BeCd$_{3}$S$_{2}$Se$_{2}$ (space group R3m) was studied in DFT-HSE06, where its calculated band gap equals 1.83 eV.